1. intermetallic Au5Cu(10-10) slab (P-62m), 8.5 Å film: HSEsol (remark: doubtful: it includes the strain energy of another functional's geometry) surface energy per unit area 1.26 J/m^2